Simulation summary

compound & symmetry & system & theory & remark & result \\
\hline
YbFCl & P4/nmm, #129 & - & SCAN & - & volume 15 Å³/atom \\
Mo3ReS6Te2 & Cm, #8 & - & r²SCAN+D3(BJ) & - & unit-cell edge length a 26.54 Å; cell length b 3.229 Å; cell length c 5.641 Å; calculated density 6.433 g/cc; mean nearest-neighbour distance 2.443 Å; β angle of the conventional unit cell 100.2 degrees \\
Sr3As2O8 & R-3m, #166 & on the lattice of Sr3Nb2O8 & HSE06@PBE & - & computed energy band gap 5.4 eV \\
Ag2SnSSe2 & Cmc2_1, #36 & - & DFT (r2SCAN) & - & E_f -0.3 eV per atom \\
V2MoO6 & P-31m, #162 & +3.6% biaxial strain in the (0001) plane & hybrid DFT (HSE06) & - & largest local spin magnetic moment μ_spin 1.708 μB \\
AlIn5N5As & P-6m2, #187 & - & HSE06+D3(BJ) & - & mean density of states in a window of roughly ±0.4 eV centred on EF 0.102 states/eV per atom \\
IrCo2PdGa4 & R-3m, #166 & - & HSE12s & - & computed energy band gap 0.0 eV \\
In4SbSe3 & I4/mmm & - & DFT-LDA & - & computed energy band gap 0.0 eV \\
MgGeO2 & Cm & - & rev-vdW-DF2 & doubtful: it relaxed to a cell whose proportions differ from the given one's by over 8% & computed energy band gap 2.7 eV \\
Cd3NbAu4 & P4/mmm, #123 & - & DFT (PBEsol) & - & lowest ω_opt(Γ) (< 0 if imaginary) 33.26 cm⁻¹ \\
MoV2C & Cmcm, #63 & - & PET-OMat-S (machine-learned potential) & - & volume 11 Å³/atom \\
Ir2Mo2Si3Ge & P4mm, #99 & - & PET-OMat-S (machine-learned potential) & without LO-TO splitting & ω_max(Γ) 323 cm⁻¹ \\
AuAgO2 & R-3m & - & SevenNet-l3i5 (machine-learned potential) & - & E_f 0.0 eV per atom \\
AlSH & P-6m2, #187 & - & DFT (PBEsol) & - & calculated density 3.039 g/cc; mean nearest-neighbour distance 2.134 Å; unit-cell edge length a 3.315 Å; cell length c 3.448 Å; average of the 3 shortest interatomic distances from the Al site 1.914 Å \\
AlB3N4 & Imm2 & - & DFT (r2SCAN) & - & conduction-band effective mass 0.70 m_e \\
Ca2AgBiS4 & P2/m, #10 & on the lattice of Ca2AgBiSe4 & DFT (PBEsol) & - & K0 37 GPa \\
Cd6S2SeTe3 & P3m1 & - & hybrid DFT (HSE06) & - & computed energy band gap 1.0 eV \\
MgAuSb & P6_3mc, #186 & - & MACE-MPA-0 (machine-learned potential) & - & K0 50 GPa \\
SrFe2Se4 & I4/m, #87 & - & PBEsol+DMFT & - & long-time d-shell moment in the paramagnet (maximum over sites) 1.013 μB; max. d-shell μ_inst 2.066 μB; m*/m_band 2.185 \\
Ta2Ru4CoNi & P4/mmm, #123 & -3% uniaxial strain along [001], other dimensions held & hybrid DFT (HSE06) & - & computed energy band gap 0.0 eV \\
Cr5Ir & P4/mmm, #123 & -3% biaxial strain in the (100) plane & DFT (PBEsol) & - & total magnetic moment per atom 0.0 μ_B/atom \\
VNi2Al & P4/mmm, #123 & +2% biaxial strain in the (001) plane & DFT (r2SCAN) & without LO-TO splitting & ω_max(Γ) 333 cm⁻¹ \\
Ta3Rh3Cu4 & P3m1, #156 & - & DFT (r2SCAN) & - & calculated density 12.67 g/cc; mean nearest-neighbour distance 2.685 Å; unit-cell edge length a 2.757 Å; cell length c 22.02 Å; average of the 12 shortest interatomic distances from the Rh site 2.717 Å \\
Mo4ReS9Te & Cm, #8 & -0.8% biaxial strain in the (001) plane & rVV10 & - & mean density of states in a window of roughly ±0.4 eV centred on EF 0.478 states/eV per atom; degree of spin polarisation around EF 6.65 %; largest local spin magnetic moment μ_spin 0.288 μB; elastic strain energy 0.845 meV atom⁻¹; average of the two in-plane principal stresses (tension taken as positive) -0.839 GPa \\
Rb2CoF4 & I4/mmm, #139 & -1% uniaxial strain along [110] & PBEsol+DMFT & - & long-time d-shell moment in the paramagnet (maximum over sites) 2.930 μB; max. d-shell μ_inst 2.942 μB \\
YOH & F-43m, #216 & on the lattice of LaOH & hybrid DFT (HSE06) & - & computed minimum vertical band gap 5.115 eV; harmonic mean of the directional hole effective masses 1.544 m_e \\
LiCaFeO3 & C2, #5 & - & hybrid DFT (HSE06) & doubtful & conduction-band effective mass 2.30 m_e \\
HfZrSeO5 & Pm, #6 & -1.5% uniaxial strain along [010] & rev-vdW-DF2 & doubtful & harmonic mean of the directional hole effective masses 0.519 m_e \\
zirconium triselenide & Cmcm, #63 & -1% biaxial strain in the (010) plane & GFN1-xTB (tight binding) & doubtful: it relaxed to a cell whose proportions differ from the given one's by over 8% & mean density of states in a window of roughly ±0.2 eV centred on EF 0.524 states/eV per atom; elastic strain energy -1.306 meV atom⁻¹; average of the two in-plane principal stresses (tension taken as positive) -0.330 GPa \\
Ni3O4 & Cmmm & - & MS2 & - & mean density of states in a window of roughly ±0.2 eV centred on EF 0.836 states/eV per atom \\
Cs2RbTl3I6 & C2/m & -2.4% biaxial strain in the (001) plane & hybrid DFT (HSE06) & - & computed energy band gap 3.9 eV \\
Cu2Al3 & I4/mmm, #139 & - & SCAN+rVV10 & - & mean density of states in a window of roughly ±0.2 eV centred on EF 0.337 states/eV per atom \\